When rhombohedral Ca2CdO4Sr (01-18) (space group R-3m) is calculated with r²SCAN, the surface energy per unit area is 0.7 J m-2.

We ran r²SCAN on the (201) surface of Cd2Sn2As3P (space group C2) and found that its surface energy per unit area is 0.6 J m-2.

When the (20-1) surface of AgHgBr3 (space group P21/m) is calculated with r2SCAN+D4, the surface energy per unit area is 0.2 J m-2.

We ran r²SCAN on rhombohedral MnO3Zn (0001) (space group R-3) and found that its surface energy per unit area is 0.7 J m-2.